ReWS3Se [P3m1] by r2SCAN+D3(BJ) -> volume 18.3 Å³/atom